Computed values

HSE06 gives N at the O position (next to 1 Mg and 3 Sn) in MgSnO2 (Ama2, #40) (1 in 16) a substitution energy E_sub of 4.50 eV.
PBEsol gives Al4NP3 (R3m, #160) an electron effective mass m* of 0.18 m₀.
PBEsol+DMFT gives a neutral vacancy on the Se sublattice (site 3 of 7) in NbW3Se7Te (P3m1, #156) (48-atom cell) a largest long-lived d-shell local moment in the paramagnetic state of 0.236 Bohr magnetons and a largest instantaneous d-shell magnetic moment of 1.711 Bohr magnetons.
r2SCAN gives Pt4Zn3Al (Fmmm, #69) a mean atomic volume of 14.2 Å³/atom.
LDA predicts that a neutral Al vacancy (5-fold site) in CaAgAl6 (P4/mmm) (32-atom cell, from the pure elements) (remark: doubtful: it includes the strain energy of another functional's geometry) has a formation energy E_f of 1.13 eV.
OFR2 gives Sc3Te2Se2 (C2/m, #12) (remark: doubtful: it includes the strain energy of another functional's geometry) a heat of formation of -1.59 eV atom⁻¹.
r2SCAN predicts that Rb2CdF2Cl2 (100) (I4/mmm, #139) (6.9 Å film) has an electron affinity (EA) of 1.93 eV.
r2SCAN gives a sheet of InSb2Se (R3m) (1 layer) (remark: doubtful) a workfunction of 5.48 eV.
r²SCAN+SOC gives Si at the Ga position in Y2PdGa (P4/mmm, #123) (1 in 8) (remark: doubtful: it includes the strain energy of another functional's geometry) a substitution energy E_sub of 0.07 eV.
r2SCAN predicts that Ti substituting for Ca in CaGa4O7 (C2/c) (1 in 4) (remark: doubtful: the moment doesn't fit the electron count, so bands are partly filled on this k-mesh) has a total spin moment per cell of 1.778 Bohr magnetons and a maximum site-projected spin moment of 1.312 Bohr magnetons.
HSE06 gives CaNi2Ga (P63/mmc, #194) a near-Fermi-level density of states (DOS, window half-width ≈ 0.4 eV) of 0.421 states/eV per atom.
HSE06 gives a neutral O vacancy (site 2 of 6) in In2CrMnO6 (P1) (30-atom cell, from the pure elements) a formation energy E_f of 4.03 eV.